Simulation summary

Task: estimate the HSE06 result for K3LiGe4 (Pnma).
Answer: computed least direct gap 1.71 eV and computed band gap with spin-orbit coupling 1.71 eV